DFT results

r²SCAN predicts that BaPd$_{4}$Cd(110) surface (space group No. 65) has a surface energy of 1.07 J/m2.

PBE predicts that Pt$_{2}$Cu(105) surface (space group No. 139) has a surface energy of 1.63 J/m2.

r²SCAN gives HfV$_{2}$(103) surface (space group No. 141) a surface energy of 2.00 J/m2.

PBE gives shandite-type Ni$_{3}$Tl$_{2}$S$_{2}$(0001) surface (without spin polarization) a surface energy of 0.20 J/m2.

r2SCAN+rVV10 predicts that MoSi$_{2}$N$_{4}$(0001) surface (space group No. 194) has a surface energy of 0.23 J/m2.

r2SCAN+rVV10 gives the (111) surface of Ca2NiPd (space group Fm-3m) a surface energy of 1.07 J/m2.

r2SCAN+rVV10 gives RuAsTe(11$\bar{1}$) surface (space group No. 14) a surface energy of 1.45 J/m2.

r2SCAN+rVV10 gives Heusler Fe$_{2}$TiSi(331) surface (without spin polarization) a surface energy of 3.66 J/m2.

r2SCAN+rVV10 gives the (0001) face of lanthanum sulfide bromide (LaSBr) (space group No. 166) a surface energy of 0.12 J/m2.

r²SCAN gives Sr$_{3}$Pd$_{2}$As$_{2}$(001) surface (space group No. 71) a surface energy of 0.45 J/m2.

PBE gives Ru$_{2}$VSi(110) surface (space group No. 225) a surface energy of 2.01 J/m2.

r2SCAN+rVV10 gives KRh$_{2}$P$_{2}$(001) surface (space group No. 139) a surface energy of 0.53 J/m2.

r2SCAN+rVV10 gives Na$_{3}$TaBr$_{2}$F$_{6}$(001) surface (space group No. 2) a surface energy of 0.19 J/m2.

r2SCAN+rVV10 gives Ba$_{2}$CuO$_{2}$Cl(10$\bar{1}$1) surface (space group No. 166) a surface energy of 0.70 J/m2.

r2SCAN+rVV10 predicts that the (001) surface of RbIn3Br4 (space group P-1) has a surface energy of 0.17 J/m2.

r²SCAN gives Ca$_{6}$Sn$_{2}$ON(100) surface (space group No. 225) a surface energy of 0.93 J/m2.

r2SCAN+rVV10 predicts that Pt$_{3}$PbH(110) surface (space group No. 221) has a surface energy of 0.14 J/m2.

vdW-DF3-opt2 predicts that TlBiCl$_{6}$(11$\bar{2}$) surface (space group No. 5) has a surface energy of 0.22 J/m2.

r²SCAN predicts that Ti$_{2}$Nb$_{4}$O$_{2}$N$_{5}$(0001) surface (space group No. 164) has a surface energy of 0.06 J/m2.

r²SCAN predicts that BaOs$_{2}$AsP(001) surface (space group No. 123) (differently terminated) has a surface energy of 0.89 J/m2.

r²SCAN predicts that Hf$_{2}$ZrBe$_{4}$H(105) surface (space group No. 44) has a surface energy of 2.10 J/m2.

r2SCAN+rVV10 predicts that CsCu$_{3}$O$_{2}$(001) surface (space group No. 11) has a surface energy of 0.18 J/m2.

r²SCAN predicts that the (001) surface of Mg3Pd2Hg (space group P4/mmm) (another cut) has a surface energy of 0.85 J/m2.

r²SCAN gives BaNi$_{12}$B$_{6}$(13$\bar{4}$1) surface (space group No. 166) (without spin polarization) a surface energy of 2.03 J/m2.

PBE gives LaThN$_{2}$(10$\bar{1}$4) surface (space group No. 166) a surface energy of 0.84 J/m2.

r²SCAN gives epsilon-Ag$_{3}$Sn(001) surface (differently terminated) a surface energy of 0.68 J/m2.

r²SCAN predicts that SrBeO$_{2}$(100) surface (space group No. 122) (differently terminated) (remark: perhaps lowered by a distortion) has a surface energy of 0.45 J/m2.

PBE gives BaCu$_{2}$Ga(0001) surface (space group No. 166) (differently terminated) a surface energy of 0.68 J/m2.

r2SCAN+rVV10 gives the (100) surface of Lu2HgS4 (space group Fd-3m) a surface energy of 0.73 J/m2.

r2SCAN+rVV10 predicts that Th$_{2}$H(NH$_{2}$)N$_{2}$(11$\bar{2}$) surface (space group No. 8) (remark: perhaps lowered by a distortion) has a surface energy of 0.55 J/m2.

r2SCAN+rVV10 predicts that Ba$_{2}$InN(10$\bar{1}$) surface (space group No. 11) has a surface energy of 0.43 J/m2.

PBE predicts that the (001) surface of Ba2AgGe (space group Pmmn) has a surface energy of 0.24 J/m2.